[MACE-MPA-0 (machine-learned potential)] MnFeCo2Si2 [Pmc21]: V/N = 11.6 Å^3/atom